Q: What does rev-vdW-DF2 give for IrCl(CO)$_3$ on Al/Ir-terminated IrAl(110) with 2.0 preadsorbed CH$_3$CH(CH$_2$)CH$_3$ per nm² (cell cross-section 1.02 nm^2) (remark: a bond is so stretched that an adsorbate may be little more than its pieces; an adsorbed state may be short-lived; it may split as it lands)?
A: The net Bader charge of the adsorbate is -1.45 e, the change in work function due to adsorption is 0.62 eV and the largest harmonic frequency of the adsorbed species is 1989 cm⁻¹.

Task: estimate the r2SCAN on r2SCAN+rVV10 geometries result for a surface Mo atom (bonded to O and 10 Mo, and to C of the adsorbate; 1.1 Å below the adsorbate-free surface's top heavy atom) beside intact adsorbed tricarbonyl(1,3-cyclohexadiene)ruthenium on p(2×1)-O/Mo(110) (0.5 ML, threefold hollow) (adsorption density 0.89 nm⁻²) (remark: a bond of the surface opens).
Answer: Mo Bader charge (ground state) 0.59 e and atoms-in-molecules (AIM) charge on Mo with the core vacancy present and its charge counted 0.12 e

Q: What does HSE06 give for rhodium substituting for hafnium in HfO$_2$ (Pca2$_1$) (remark: less sure for a partly filled d or f shell; the host's gap may be too narrow)?
A: The (+/0) level relative to the valence band maximum is 1.08 eV, the (+/0) level's depth below the conduction band minimum is 5.02 eV, the (0/-) level relative to the valence band maximum is 1.92 eV, the (0/-) level's depth below the conduction band minimum is 4.17 eV, the (-/2-) level relative to the valence band maximum is 3.66 eV and the (-/2-) level's depth below the conduction band minimum is 2.43 eV.

Q: What does LAK on r2SCAN geometries give for an In atom (bonded to 5 O at 2.07 to 2.18 Å) in non-crystalline In–Ga–Zn oxide with [In]:[Ga]:[Zn] = 2:3:1 (defect-free, melt-quenched sample 7) (remark: such values missed their lab check, which had only other elements; a learned potential made the glass)?
A: The indium-115 quadrupolar coupling C_Q is -128 MHz.

Q: What does HSE06 on r2SCAN geometries give for an In atom (bonded to 6 O; 3.93 Å from the defect) at an O vacancy holding one H (charge -1; as H on metal; the missing O was bonded to 2 Ga and 1 Zn; nearest metals Ga at 1.5 Å, Ga at 1.5 Å, Zn at 2.1 Å, Zn at 3.5 Å and Zn at 3.6 Å) in non-crystalline In–Ga–Zn oxide with [In]:[Ga]:[Zn] = 1:4:1 (remark: such values missed their lab check, which had only other elements; a learned potential made the glass; metals trap two of the electrons, and in HSE06 such forms are almost never as stable as charge +1; the sign means little, as η is near 1)?
A: The indium-115 quadrupolar coupling C_Q is -203 MHz.

Task: estimate the r2SCAN-D4//ωB97X-D3(BJ) result for the complex of Ta(CH$_3$)$_3$Cl$_2$ with atomic hydrogen that precedes the gas-phase abstraction yielding Ta(CH$_2$)(CH$_3$)$_2$Cl$_2$ and H$_2$ (2S+1 = 2) (remark: not checked against measurements).
Answer: ΔH_298 with respect to the isolated reactants -2.1 kJ mol⁻¹

Task: estimate the G0W0@ωB97X-D3(BJ)//ωB97X-D3(BJ) result for gaseous IrH2F2 (name: difluorodihydridoiridium) (remark: not checked against measurements).
Answer: ionization energy of occupied level 7, counted from the highest, degenerate levels grouped 14.4 eV, ionization energy of occupied level 8, counted from the highest, degenerate levels grouped 14.5 eV, ionization energy of occupied level 9, counted from the highest, degenerate levels grouped 14.6 eV, ionization energy of occupied level 10, counted from the highest, degenerate levels grouped 14.9 eV, ionization energy of occupied level 11, counted from the highest, degenerate levels grouped 15.2 eV and ionization energy of occupied level 12, counted from the highest, degenerate levels grouped 15.4 eV

Q: What does r2SCAN on HSE06 geometries give for strontium substituting for aluminum in AlN (charge 0, spin 1/2, about Cs symmetry, nucleus: Al with 4 N at 1.87 to 1.90 Å, 4.48 Å from the atom with the most spin, mean of 2 alike) (remark: the isotropic part lacks core polarization)?
A: The ²⁷Al Fermi contact coupling A$_{iso}$ is 3.53 MHz and the b(²⁷Al) = (A$_∥$ − A$_{iso}$)/2 is 1.75 MHz.

Q: What does r2SCAN give for tin-doped ZrO$_2$ in the polar Pca2_1 phase, Sn on 6.25% of cation sites (in-plane lattice fixed to the polar phase's (111) plane at +2% biaxial strain, most stable orientation of this phase, one Zr$_{30}$Sn$_2$O$_{64}$ special quasirandom structure) (remark: not checked against measurements)?
A: The short lattice constant of the pseudocubic cell is 5.103 Å, the pseudocubic lattice parameter b$_{pc}$, with a$_{pc}$ ≤ b$_{pc}$ ≤ c$_{pc}$ is 5.126 Å and the max(a$_{pc}$, b$_{pc}$, c$_{pc}$) is 5.361 Å.

Task: estimate the PBEsol on r2SCAN geometries result for Cd on Al's site in ScAl (Pm-3m) (remark: not checked against measurements).
Answer: Cd impurity formation energy, referenced to bulk Cd and bulk Al 0.31 eV

Q: What does HSE06 (partly with r2SCAN force constants) + T-matrix give for gadolinium substituting for silicon in 4H-SiC (4H polytype, quasicubic silicon site, -1 charge state) (remark: not checked against measurements; the defect's scattering is probably a little low; a charged defect's resonance can depend on the cell's size; from a small supercell, whose images affect the defect strongly)?
A: The lowest resonance frequency of phonon scattering from scattering phase shifts, sharp and broad resonances alike is 3.0 THz.

Q: What does PBEsol give for the band of the symmetric Ru-O stretch of O bonded to Al and three Ru (one mode per cell) at the reacting site after the step AlMe3 → AlMe2* + Me* on Ru(0001) covered by a quarter monolayer of hcp-hollow O in a (2×2) structure (supercell cross-section 1.0 nm²) (remark: the product may have lower forms)?
A: The average bond length for the stretching mode is 2.105 Å.

Q: What does r2SCAN ΔSCF on r2SCAN+rVV10 geometries give for a surface Al atom (bonded to 3 O, and to 2 O of the adsorbate; 0.5 Å below the adsorbate-free surface's top heavy atom) beside reacted acetylacetone (enol) (split into C5H7O2 (on Al) and H (on O)) on bare non-crystalline Al$_2$O$_3$ (adsorption density 0.90 nm⁻²) (remark: one small patch, and a learned potential made the glass; its calibration, in a metal, may not carry over; other products may be lower)?
A: The Al 2p3/2 core-level binding energy (CLBE, from the surface's pre-adsorption vacuum level, aligned to one measured peak) is 79.99 eV.

Q: What does optB88-vdW//rev-vdW-DF2 give for the decomposition of the NO adsorbate to N and O adatoms on platinum (111) (remark: the same calculation in rev-vdW-DF2 missed its lab check)?
A: The activation barrier relative to the adsorbed reactant is 2.08 eV.

Q: What does DD-PBE0 on HSE06 geometries give for calcium substituting for gallium paired with lithium substituting for gallium in beta-Ga$_2$O$_3$ (C2/m) (charge -2, spin 1/2, on the Ga site with 4 O at a mean 1.84 Å and the Ga site with 6 O at a mean 2.00 Å, about C1 symmetry, nucleus: Li with 4 O at 1.84 to 1.95 Å, part of the defect, 1.95 Å from the atom with the most spin)?
A: The isotropic HFCC of ⁷Li is -1.90 MHz, the axial component b of the ⁷Li hyperfine tensor (A∥ = A$_{iso}$ + 2b) is 3.39 MHz, the nuclear quadrupole coupling constant of lithium-7 is -0.18 MHz and the integrated spin magnetization in the atom's Voronoi volume is 0.001 electrons.

Task: estimate the HSE06 on r2SCAN+rVV10 geometries result for antipolar orthorhombic (Pbca) Hf0.5Zr0.5O2 with Sc on 12.5% of the cation sites and compensating vacancies on 3.12% of the O sites (clamped to the polar phase's (111) plane at -2% biaxial strain, in its own lowest orientation, one quasi-random Hf14Zr14Sc4O62 cell) (remark: not checked against measurements; the polar phase is strongly distorted).
Answer: HOMO offset relative to the polar Pca2_1 film, with levels aligned at the anions -0.15 eV and CBM relative to the polar Pca21 film's CBM, anion-aligned -0.26 eV

Task: estimate the HISS result for interstitial O near the interfaces of the Si(001)/SiO$_2$/Hf$_{0.5}$Zr$_{0.5}$O$_2$ stack (1.5 Å into the amorphous SiO2 from interface 3, the second interface of SiO2 with Hf0.5Zr0.5O2, bonded to 1 O + 1 Si at charge 0, bonded to 2 Si at charge -2) (remark: one site in one model; one charge is only metastable; not converged with the cell's size; the same calculation in HSE06 missed its lab check).
Answer: trap energy E$_T$ − E$_V$ for the 0/-2 transition, referenced to the Si valence band -0.62 eV and trap energy E$_T$ − E$_V$ for the -1/-2 transition, referenced to the Si valence band -1.28 eV

Task: estimate the HSE06 on r2SCAN geometries result for a Zn atom (bonded to 4 O; to 3 O without the defect; 3.98 Å from the defect) at an O vacancy (charge 0; the missing O was bonded to 1 Ga and 3 Zn; nearest metals Zn at 1.6 Å, Ga at 1.6 Å, Zn at 2.4 Å, Zn at 2.4 Å and Ga at 3.2 Å) in amorphous Ga-Zn oxide (Ga:Zn = 1:5) (remark: such values missed their lab check; a learned potential made the glass).
Answer: electric quadrupole interaction constant C_Q(⁶⁷Zn) -41.9 MHz

Q: What does r2SCAN give for cerium-doped Hf$_{0.5}$Zr$_{0.5}$O$_2$ in the polar Pca2_1 phase, Ce on 12.5% of cation sites ((001)-oriented film at 0% epitaxial strain, biaxial, one Hf$_{14}$Zr$_{14}$Ce$_4$O$_{64}$ special quasirandom structure, uniform switching through the Pbcm phase, oxygen ions passing through the cation planes) (remark: the same calculation in r2SCAN+rVV10 missed its lab check; real films switch at far lower fields)?
A: The intrinsic coercive field for forward switching, from the steepest slope of the energy path is 15.4 MV/cm and the backward intrinsic coercive field (maximum-slope estimate from the switching path) is 15.4 MV/cm.

Q: What does harmonic transition-state theory on RPBE//rev-vdW-DF2 give for SiH$_2$Cl$_2$* → SiHCl$_2$* + H* on Si-terminated NbSi$_2$(10$\bar{1}$2) with 13.7 Si/nm² preadsorbed (cell cross-section 1.53 nm^2) (remark: the layer has a lower arrangement that the search missed; the surface itself rearranges)?
A: The log10 of the reaction probability per gas-surface collision at 300 °C is -12.4.

Q: What does harmonic transition-state theory on RPBE//rev-vdW-DF2 give for surface reaction Al(C$_2$H$_5$)$_2$F* → Al(C$_2$H$_5$)F* + C$_2$H$_5$* over Al-terminated D0_23-ZrAl$_3$(110)?
A: The log₁₀ of the forward rate constant k$_f$ (s⁻¹) at 200 °C is 12.5, the log₁₀ of the forward rate constant k$_f$ (s⁻¹) at 300 °C is 12.5, the log₁₀ of the forward rate constant k$_f$ (s⁻¹) at 400 °C is 12.5, the log10(k$_{rev}$/s⁻¹) at 300 °C, per site at unit coverages is 10.0 and the log10 of the reaction probability per gas-surface collision at 300 °C is -0.4.

Q: What does LAK on r2SCAN geometries give for germanium-doped anatase TiO$_2$ (I41/amd), 3.12% Ti-site substitution, 9.1×10²⁰ cm⁻³ (periodic charge-neutral doping, pristine r2SCAN lattice constants, SOC not included) (remark: not checked against measurements)?
A: The ΔE on doping of the lowest split VBM level is -0.070 eV, the SW of the lowest VBM sublevel is 14 %, the energy of the second-lowest VBM-derived level in the doped crystal relative to the undoped VBM is 0.019 eV and the spectral weight (SW) of the second lowest of the levels split from the top of the valence band is 85 %.

Q: What does rev-vdW-DF2 on r2SCAN+rVV10 geometries give for one Xe atom in non-crystalline SiO$_2$ of normal mass density from a bond-switching simulation (at the minimum-energy site of one simulation cell, centre 3.22 Å from the closest atom of the guest-free glass, closest contact Xe···O = 3.28 Å) (remark: not checked against measurements; the glass is a bond-switching model)?
A: The E(host + dissolved gas) − E(host) − E(free gas) is -0.30 eV.

Q: What does harmonic transition-state theory on r2SCAN+rVV10//rev-vdW-DF2 give for the reaction SiH2Cl2* → SiH2Cl* + Cl* on Si-terminated PtSi(011) (axes b < a < c) precovered with 5.1 F per nm² (1.58 nm² cell) (remark: the same calculation in rev-vdW-DF2 missed its lab check on clean surfaces' barriers)?
A: The log₁₀ of the forward rate constant k$_f$ (s⁻¹) at 200 °C is -7.6, the log₁₀ of the forward rate constant k$_f$ (s⁻¹) at 300 °C is -4.3, the log₁₀ of the forward rate constant k$_f$ (s⁻¹) at 400 °C is -1.9 and the log10(reaction probability per collision from the gas) at 300 °C, site blocking by the layer ignored is -16.8.

Q: What does PBEsol with a finer k-mesh on r2SCAN+rVV10 geometries give for a wurtzite Al$_{0.67}$Sc$_{0.33}$N(0001) film sandwiched between two Pt(111) electrodes under short-circuit boundary conditions (8 cation planes thick, ordered alloy with zigzag chains of the rarer cation, fcc Pt strained to fit the film, abrupt single-domain model, with Al in place of the metal of the electrode's first plane at its top interface) (remark: not checked against measurements; an electrode reconstructed)?
A: The E$_{up}$ − E$_{down}$ per unit area is 3.67 J/m^2.

Q: What does LAK on r2SCAN geometries give for a Zn atom (bonded to 4 O; to 5 O without the defect; 2.12 Å from the defect) at an O vacancy (charge 0; the missing O was bonded to 2 Ga and 1 Zn; nearest metals Ga at 1.4 Å, Ga at 1.5 Å, Zn at 2.1 Å, Zn at 3.1 Å and Ga at 3.1 Å) in amorphous oxide of Ga and Zn in the atomic ratio 2:1 (remark: such values missed their lab check; a learned potential made the glass)?
A: The electric quadrupole interaction constant C_Q(⁶⁷Zn) is -20.5 MHz.

Task: estimate the PBEsol ΔSCF on HSE06 geometries result for a C atom (bonded to 1 H at 1.10 Å and 3 Si at 1.86 to 1.87 Å; bonded to the added H; 1.0 Å into the 4H-SiC from the interface at the Si face (0001) of 4H-SiC) at a Si vacancy with added 3 H (charge 0; spin moment 1 μB; 3.1 Å into the 4H-SiC from the interface at the Si face (0001) of 4H-SiC) in a stack of SiO2 on the polar faces of 4H-SiC (remark: atoms' shifts narrowly missed their lab check; one small model of the interface; the mean of any spin-split line).
Answer: C 1s core-level shift (CLS) referenced to the same atom in the defect-free cell 0.06 eV

Q: What does HSE06 ΔSCF on r2SCAN geometries give for nitrogen substituting for oxygen paired with hydrogen in an interstitial position in HfSiO$_4$ (I4$_1$/amd) (charge +2, atom: O with 1 N at 1.51 Å, 1 Si at 1.75 Å and 2 Hf at 2.42 to 2.43 Å, 1.5 Å from the defect) (remark: such values missed their lab check)?
A: The O 1s core-level shift (CLS) referenced to the ideal bulk crystal is 3.49 eV.

Q: What does RPBE//rev-vdW-DF2 give for CH$_3$CH(CH$_3$)NCHCHNC(CH$_3$)CH$_3$(ads) → CH$_3$CH(CH$_3$)NCHCHNC(CH$_2$)CH$_3$(ads) + H(ads) on NiSi(010) (Ni/Si termination, b < a < c) (remark: may include a sideways shift of the top layer, which this method favours)?
A: The activation barrier relative to the adsorbed reactant is 0.99 eV.

Task: estimate the harmonic transition-state theory on optB88-vdW//rev-vdW-DF2 result for the reaction Ir(EtCp)(chd)* → Ir(EtCp)* + chd* on Ir(111) precovered with 5.6 NH per nm² (1.61 nm² cell, chd: 1,3-cyclohexadiene) (remark: the same calculation in rev-vdW-DF2 missed its lab check on clean surfaces' barriers; the surface itself rearranges; counts from the reactant's rearranged layer; the top may be too high, as its layer is in a higher form than the reactant's; the search may have missed a lower arrangement of the layer; DFT didn't follow the whole path; may be too fast, as any rise to the separated fragments isn't counted).
Answer: log10(reaction probability per collision from the gas) at 300 °C, site blocking by the layer ignored -13.3

Task: estimate the r2SCAN result for a free-standing 1.28 nm thick (0001) film of WC (P-6m2) (9 atomic layers, both faces W-terminated, with 6.8 H atoms/nm² adsorbed in an ordered layer on the top face, 300 K, current along [11-20]) (remark: not checked against measurements).
Answer: ballistic conductance normalised to width 6.05 G₀/nm, Sharvin conductance per unit cross section G$_{Sh}$/A 0.367 ×10¹⁵ S/m², ballistic conductance per unit area relative to bulk 1.39, (σ/τ)/(σ/τ)_bulk at equal constant τ 1.14 and ballistic conductance relative to the clean film along the same crystal direction 0.930

Task: estimate the HSE06 result for an O vacancy with added N near the Al$_2$O$_3$/GaN(0001) interface (GaN(0001)/a-Al$_2$O$_3$, Ga face, interface 1, distance 0.8 Å into a-Al$_2$O$_3$) (remark: one site in one model; shallow levels aren't counted).
Answer: equilibrium charge state with E$_F$ = E$_{VBM}$ of GaN 1 e and charge state with the lowest formation energy for E$_F$ at the CBM of GaN -1 e